Compound  Space group  expt.  Functional  Remark  ΔH$_{f}$ [eV per atom]
CSi9  R3m  -  SCAN  doubtful: it includes the strain energy of another functional's geometry  0.19
HfSi3O8  C222  -  DFT-PBEsol  -  -2.84
Pb$_{3}$CoRhO$_{6}$  C2/c  -  PBE+U  -  -1.30
SnGe$_{2}$SiO$_{8}$  C2/m  -  r2SCAN+D3(BJ)  doubtful: it includes the strain energy of another functional's geometry  -2.10
SnSi3O8  P3m1  -  DFT-PBE  doubtful: it includes the strain energy of another functional's geometry  -2.35
LiCrMn$_{3}$O$_{8}$  P-1  -  DFT-PBEsol  -  -1.85
As2O3  Pccn  As2O3 (phase not stated): formation enthalpy = -657 kJ/mol (298 K)  PBE+D3(BJ)  doubtful: it includes the strain energy of another functional's geometry  -1.12
GeSiC  P3m1  -  DFT-PBE  doubtful: it includes the strain energy of another functional's geometry  0.40